Computed values

Formula & Space group & Case & Method & Remark & Formation energy E_f [eV] \\
\hline
PdZnAl4 & R-3m & neutral Zn-on-Pd antisite, 24-atom cell, from the pure elements & DFT (PBEsol) & - & 2.1 \\
TaNb4N5 (tantalum niobium nitride) & P-6m2 & neutral Nb vacancy (site 1 of 2), 40-site supercell, all Δμ = 0 relative to the elemental phases & DFT (PBEsol) & - & 4.0 \\
α-trisilicon tetranitride & P31c & neutral N vacancy (site 4 of 4), nitrogen-rich, 28 atoms/cell & BLYP & doubtful: it includes the strain energy of another functional's geometry & 5.6 \\
alpha-cristobalite SiO2 & P41212 & neutral O vacancy, 24-atom cell, Si-rich & PBE+D4 & doubtful: it includes the strain energy of another functional's geometry & 0.9 \\
TaNbP2 (tantalum niobium phosphide) & Cm & neutral interstitial H, 24-site supercell, all Δμ = 0 relative to the elemental phases & PET-MAD-S 1.6+D3(BJ) (machine-learned potential) & - & 0.1 \\
SnGeO4 & Cmmm & neutral O vacancy (next to 2 Ge and 1 Sn), 24-atom cell, from the pure elements & DFT (PBEsol) & - & 3.9 \\
Sn4Ge2Se3Te3 & P3m1 & neutral Sn vacancy (site 2 of 4), 36-site supercell, all Δμ = 0 relative to the elemental phases & DFT (PBE) & doubtful: it includes the strain energy of another functional's geometry & 0.9 \\
Ba2TiNbO6 (barium titanium niobium oxide) & P4/mmm & neutral interstitial H, 30-site supercell, all Δμ = 0 relative to the elemental phases & r²SCAN+SOC & doubtful: it includes the strain energy of another functional's geometry & 1.5 \\
Cd5HgS2Se4 & P3m1 & neutral S vacancy (next to 4 Cd), 36-site supercell, all Δμ = 0 relative to the elemental phases & MACE-MPA-0 (machine-learned potential) & - & 2.5 \\
Ga3AsSb2 & P3m1 & neutral H interstitial, 24-atom cell, from the pure elements & PET-MAD-S 1.6 (machine-learned potential) & - & 1.1 \\
W4SSe7 & Pm & neutral W vacancy (site 2 of 4), 24-site supercell, all Δμ = 0 relative to the elemental phases & rVV10 & - & 4.1 \\
Zr2Ir intermetallic & I4/mcm & neutral Zr vacancy, zirconium-rich, 24 atoms/cell & DFT (PBEsol) & - & 3.0 \\
Zn2SeTe & R3m & neutral Se self-interstitial, biaxially strained by +0.5% in the (0001) plane ({111} in cubic notation), cell of 28 atoms, elemental reference states & r2SCAN meta-GGA & doubtful: it includes the strain energy of another functional's geometry & 1.9 \\
In4GaAs5 (indium gallium arsenide) & Cm & neutral In vacancy (site 2 of 4), 30-site supercell, all Δμ = 0 relative to the elemental phases & PET-OMat-S (machine-learned potential) & - & 3.0 \\
Ti2AlN (titanium aluminum nitride) & P63/mmc & neutral Al on the N site, 32-site supercell, all Δμ = 0 relative to the elemental phases & SevenNet-0 (machine-learned potential) & - & 8.1 \\
NaSb (sodium antimonide) & P21/c & neutral interstitial O, antimony-rich, 32 atoms/cell & r²SCAN+D4 & doubtful: it includes the strain energy of another functional's geometry & -2.3 \\
orthorhombic MgSiN2 & Pna21 & neutral Si vacancy, 32-atom cell, from the pure elements & PBE+D3(BJ) & doubtful: it includes the strain energy of another functional's geometry & 12.0 \\
silver diphosphide & P21/c & neutral interstitial H, 24-site supercell, all Δμ = 0 relative to the elemental phases & DFT (PBE) & doubtful: it includes the strain energy of another functional's geometry & 1.4 \\
InAlO3 & R3c & neutral In vacancy, 40-atom cell, from the pure elements & DFT (PBE) & - & 7.7 \\
ScNbB2 (scandium niobium boride) & Pmn21 & neutral B vacancy (site 2 of 2), 32-site supercell, all Δμ = 0 relative to the elemental phases & PET-MAD-S 1.6 (machine-learned potential) & - & 2.9 \\
alpha-quartz germanium oxide & P3221 & neutral O self-interstitial, germanium-rich, 27 atoms/cell & SevenNet-0+D3(BJ) (machine-learned potential) & - & 4.6 \\
LaSi2TaO8 & I-4m2 & neutral Si vacancy (site 2 of 2), 48-site supercell, all Δμ = 0 relative to the elemental phases & SevenNet-0 (machine-learned potential) & - & 8.8 \\
CdSe & Fm-3m & neutral H interstitial, 32-atom cell, Cd-rich & DFT (PBE) & - & 0.6 \\
RbLaS2 (rubidium lanthanum sulfide) & R-3m & neutral Rb vacancy, -2% biaxial (0001) strain, 28-atom supercell, elemental reference states & PBE+D4 & doubtful: it includes the strain energy of another functional's geometry & 3.6 \\
Ba2As2Se5 & P21 & neutral Ba self-interstitial, 36-site supercell, all Δμ = 0 relative to the elemental phases & DFT (PBE) & - & -1.2 \\
Hf3ZrS8 (hafnium zirconium sulfide) & P-3m1 & neutral interstitial H, 36-site supercell, all Δμ = 0 relative to the elemental phases & r2SCAN meta-GGA & doubtful: it includes the strain energy of another functional's geometry & 1.0 \\
Cs3P2Cl9 & P-3m1 & neutral P vacancy, 28-site supercell, all Δμ = 0 relative to the elemental phases & DFT-LDA & doubtful: it includes the strain energy of another functional's geometry & 3.3 \\
BP & Imm2 & neutral B-on-P antisite, under -1.2% of biaxial strain in the (110) plane, 32-atom cell, P-rich & r2SCAN meta-GGA & doubtful: it includes the strain energy of another functional's geometry & 4.3 \\
Ge5Si7 & Cm & neutral Ge vacancy (site 2 of 5), germanium-rich, 24 atoms/cell & SevenNet-0 (machine-learned potential) & - & 2.1 \\
pyrochlore sodium metaantimonate & - & neutral Sb vacancy, 40-site supercell, all Δμ = 0 relative to the elemental phases & PET-OMat-S (machine-learned potential) & - & 13.0 \\
hafnium silicon selenide & P4/nmm & neutral Si on the Se site, -1% biaxial (001) strain, 24-atom supercell, elemental reference states & PET-MAD-S 1.6 (machine-learned potential) & - & 3.0 \\
GaIn5N6 (gallium indium nitride) & P3m1 & neutral N vacancy (site 5 of 6), 36-site supercell, all Δμ = 0 relative to the elemental phases & revPBE+D3(BJ) & doubtful: it includes the strain energy of another functional's geometry & 1.7 \\